Calculated properties

| Crystal | Space group | Theory | Result |
|---|---|---|---|
| PaCsB2O6 | Pmn21, #31 | DFT (r2SCAN) | hole mass (along b) 0.67 m_e; hole mass (along c) 3.9 m_e; hole mass (along a) 14 m_e |
| tetragonal potassium hexachlororhenate(IV) | P4/mnc, #128 | r²SCAN+rVV10 | hole mass (in the ab plane) 1.4 m_e |
| In3ZnHf5 | P63/mcm, #193 | DFT (r2SCAN) | electrons per atom (filled shells, In 5p) 2.5; band centre from the Fermi level (filled shells, In 5p) -2.32 eV |
| Ni5Zn | Cmmm | DFT (r2SCAN) | unscreened plasma energy of free electrons 5.51 eV; least unscreened plasma energy over polarisations 5.23 eV; lowest plasmon 11.22 eV; plasmonic quality −ε1/ε2 at 633 nm 0.67; sunlight absorbed by an opaque piece 29 %; daylight through a 10 nm film 23 % |
| V4NbHf | F-43m, #216 | DFT (r2SCAN) | reflectance (450 nm) 64 %; reflectance (550 nm) 65 %; reflectance (633 nm) 63 %; reflectance (650 nm) 62 % |
| VAgAl2 | P4/mmm | DFT (r2SCAN) | states at the Fermi level per eV per atom of its element (V 3d) 0.73; states at the Fermi level per eV per atom of its element (Ag 4d) 0.029; states at the Fermi level per eV per atom of its element (Al 3p) 0.12 |
| TiCuAu | I4mm | DFT (r2SCAN) | resistivity times mean free path along worst axis 65.9 ×10⁻¹⁶ Ω m² |
| Be5Hf | P6/mmm, #191 | DFT (r2SCAN) | field gradient Vzz (Hf) 4.45 ×10²¹ V/m²; field gradient's asymmetry (Hf) 0.00; quadrupole coupling size (Hf) 363 MHz; highest NQR line (Hf) 77.8 MHz |